Computed values

crystal & symmetry & theory & volume [Å³/atom] \\
\hline
NpCa$_2$Tl$_3$Te$_6$ & #12 & r2SCAN+rVV10 & 34.3 \\
C$_{18}$H$_6$Br$_2$Cl$_6$N & #2 & r2SCAN+rVV10 & 14.8 \\
Ga$_2$AuPtLa & #129 & DFT-r2SCAN & 20.2 \\
Mn$_2$WB & #63 & DFT-r2SCAN & 10.8 \\
Sc2Co3Sn & P63/mmc & DFT-r2SCAN & 15.9 \\
Hf2IrPd & C2/m & DFT-r2SCAN & 18.2 \\
ZnAu$_6$Sr$_2$Si & #166 & DFT-r2SCAN & 22.7 \\
AlIrFeNb & #216 & DFT-r2SCAN & 14.4 \\